Simulation summary

At the r2SCAN meta-GGA level, a neutral Ge-on-Sn antisite in Sr2SnGe2 [P4/mbm] (30-atom cell) (remark: doubtful: the cell's symmetry or starting geometry may have kept it from a lower structure) shows a density of states within about 0.4 eV of the Fermi energy of 0.433 states/eV per atom.

According to HSE03, Fe3In4 [C2/m] has a density of states within about 0.4 eV of the Fermi energy of 0.282 states/eV per atom, a DOS spin polarization near EF of -6.99 % and a largest local spin magnetic moment μ_spin of 2.986 μB.

According to N12, Pb substituting for Si in BaAu3Si [P21/m] (1 in 6) has a density of states within about 0.4 eV of the Fermi energy of 0.364 states/eV per atom.

According to DFT (PBEsol), WTi2VO8 [Cmmm] (remark: not the ground state) has a density of states within about 0.4 eV of the Fermi energy of 0.492 states/eV per atom, a DOS spin polarization near EF of 40.95 %, a G_VRH of 103.4 GPa, a VRH-averaged elastic modulus E of 268.9 GPa, a largest local spin magnetic moment μ_spin of 1.471 μB and a Poisson's ratio (Voigt–Reuss–Hill average) of 0.300.